Task: estimate the DFT-r2SCAN result for Ga₈Rh₃Yb₃ (#71).
Answer: D(E_F) 0.71 per eV per atom

Q: What does DFT-r2SCAN give for Zr₅CaN₆ (#12)?
A: The D(E_F) is 0.26 per eV per atom.

Q: What does DFT-r2SCAN give for Ga₃RuCa₂ (#194)?
A: The D(E_F) is 0.54 per eV per atom.

Task: estimate the DFT-r2SCAN result for Pt₅Pd₂Ni₂ (#12).
Answer: D(E_F) 0.89 per eV per atom

Q: What does DFT-r2SCAN give for Pd₄Sr₂GeP₃ (#115)?
A: The D(E_F) is 0.54 per eV per atom.

Task: estimate the DFT-r2SCAN result for RhNi₃Ca₂Sb₄ (#115).
Answer: D(E_F) 0.63 per eV per atom

Q: What does DFT-r2SCAN give for Ga₂Hf₂Y (#127)?
A: The D(E_F) is 0.74 per eV per atom.

Task: estimate the DFT-r2SCAN result for Al₄Cu₃PtCa₂ (#115).
Answer: D(E_F) 0.44 per eV per atom

Task: estimate the DFT-r2SCAN result for ZnBiSr₂O₅ (#36).
Answer: D(E_F) 0.20 per eV per atom

Q: What does DFT-r2SCAN give for ZrPd3Au4 (Immm)?
A: The D(E_F) is 0.28 per eV per atom.

Q: What does r2SCAN+rVV10 give for Bi₆PdIr (#148)?
A: The D(E_F) is 0.51 per eV per atom.

Q: What does DFT-r2SCAN give for Al₆Au₁₂Mg (#148)?
A: The D(E_F) is 0.28 per eV per atom.